Simulation summary

HSEsol run on PbMg7Cd24Te32 (space group #42) finished: calculated band gap = 1.29 eV
r2SCAN run on Th2PdZn16(0001) surface (space group #160) finished: surface energy = 1.23 J/m2